| Crystal | Theory | Remark | Energy of the segregated solute minus that at its most stable site in bulk Mo [eV] |
|---|---|---|---|
| chlorine diffusion along the Σ9 (114)[1-10] symmetric tilt grain boundary in bcc Mo | RPBE | the same calculation in r2SCAN missed its lab check | -2.22 |